Calculated properties

compound & symmetry & case & method & remark & substitution energy [eV] \\
\hline
thortveitite (Sc$_2$Si$_2$O$_7$) & - & vanadium at the silicon position, site fraction 1/8 & HSE06 & - & 1.34 \\
RuAsSe & P21 & C substituting for As (site 1 of 2), 1 in 12 & SevenNet-0+D3(BJ) (machine-learned potential) & - & 2.59 \\
Nb1 Ni2 Zn3 & P4/mmm, No. 123 & Mn$_\text{Ni}$, site fraction 1/8 & HSE06 & doubtful: the cell isn't fully relaxed & 0.07 \\
Cu2 La2 O5 & Pbam, No. 55 & Y$_\text{La}$, site fraction 1/8 & r2SCAN+SOC & - & 0.15 \\